First-principles data

TiPtS4 (P-3m1) / r²SCAN+rVV10 / formation energy per atom: -1.04 eV atom⁻¹
MgLa₂C₂ (I4/mmm) / OFR2 / optical reflectance for 589 nm light: 41.62 % / n at 589 nm: 2.469 / extinction coefficient k at 589 nm: 2.210 / n at 193 nm: 1.750 / extinction coefficient k at 193 nm: 1.374
IrCo₈ (I4/mmm), at a pressure of 4 GPa / DFT-PBEsol / cell volume per atom: 10.7 A^3/atom
La₃In₄Ge₂ (C2/m), ε_biax = +3% in the (001) plane, all other strains zero / hybrid DFT (HSE06) / N(E) within ~0.2 eV of EF: 0.334 states/eV per atom / strain-induced change in total energy: 23.26 meV/atom / average in-plane stress (tensile positive): 4.095 GPa